Computed values

| Formula | Symmetry | System | Theory | E(ε) − E(0) [meV/atom] | Average in-plane normal stress (+ tensile, − compressive) [GPa] |
|---|---|---|---|---|---|
| ruthenia | C2/m | biaxially strained by +1% in the (001) plane, cell otherwise fixed | MACE-MPA-0 (machine-learned potential) | 2.916 | 3.995 |